Simulation summary

With r2SCAN+D4, we obtain for zirconium diselenide (space group R-3m, no. 166) a magnetic moment of 0.00 Bohr magnetons per atom. With r²SCAN, we obtain for Li2Si (space group R-3m, no. 166) a magnetic moment of 0.00 Bohr magnetons per atom. With r²SCAN, we obtain for calcium squarate (space group C2/c, no. 15) a magnetic moment of 0.00 Bohr magnetons per atom. With r²SCAN, we obtain for Se6Br2 (space group C2, no. 5) a magnetic moment of 0.00 Bohr magnetons per atom.